crystal; symmetry; case; method; remark; result
V8Ga4BC3; R3m; -; r2SCAN; -; density of states within about 0.4 eV of the Fermi energy 0.510 states/eV per atom
YAgO3; R-3c; -; r2SCAN+rVV10; doubtful: it includes the strain energy of another functional's geometry; enthalpy of formation -1.91 eV atom⁻¹
In4Ni2Co; R-3m; -; MACE-MPA-0 (machine-learned potential); -; volume 19.1 Å³/atom
NiRbCsCl5; Imm2; -; r2SCAN; -; net magnetization 0.12 μ_B/atom
Ag2LiRbTe2; P-3m1; -; r2SCAN; -; harmonic mean of the directional hole effective masses 0.261 m_0
Al4Pd2CaSrSi2; C2; -; r2SCAN+SOC; doubtful: it includes the strain energy of another functional's geometry; enthalpy of formation -0.60 eV atom⁻¹
ZrPd5In; P4/mmm; -; PBEsol; -; volume 17.0 Å³/atom
KTlCdHfS4; I222; -; TASK; -; m_e* 0.87 m_0
Sr2MnMoO6; I4/m; -; MS0; doubtful: it includes the strain energy of another functional's geometry; enthalpy of formation -2.60 eV atom⁻¹
Mg8SeTe7; Fmm2; (100) biaxial strain, ε = -0.75%; HSE06; -; "a 9.103 Å; lattice parameter b 17.95 Å; lattice constant c 12.67 Å; calculated density 3.741 g/cm^3; average nearest-neighbour interatomic distance 2.722 Å; shortest bond length from Se to its first coordination sphere 2.594 Å"
NbBi2CaO6; R3; -; r2SCAN; -; "calculated density 7.452 g/cm^3; average nearest-neighbour interatomic distance 2.121 Å; a 6.023 Å; lattice constant c 13.77 Å; mean distance d_avg of the 6 nearest atoms from the Nb site 2.053 Å"
MgPbSSe; Cm; -; PBEsol; -; harmonic mean of the directional hole effective masses 0.337 m_0
Al3BAs3Sb; Amm2; -1% uniaxial strain along [001]; PBEsol; -; "E_strained − E_unstrained 0.577 meV per atom; axial stress under uniaxial loading (tensile positive) -0.836 GPa"
Cs2LiAlH6; Fm-3m; -; LAK; -; calculated minimum direct band gap 3.332 eV
Zn2PbO3; Immm; at the lattice parameters of BaZn2O3; HSE06; -; calculated bandgap 2.67 eV
Cu2Pt3Mo; P4/mmm; (001) biaxial strain, ε = +1%; HSE06; -; calculated bandgap 0.00 eV